PBEsol on r2SCAN geometries gives solute Sn atoms in hexagonal tantalum(III) nitride in P-62m, #189 (chemical potentials bounded by the elemental phases or spontaneous vacancy formation, competing compounds not considered) (remark: the same calculation in r2SCAN missed its lab check; may not be converged with the cell's size; this route is in doubt) an equilibrium activation energy Q for diffusion via Ta vacancies in the Ta-rich limit, measured from its lowest-energy site of 7.67 eV and a N-rich equilibrium activation enthalpy of diffusion via V_Ta, with its most stable site as the zero of energy of 4.98 eV.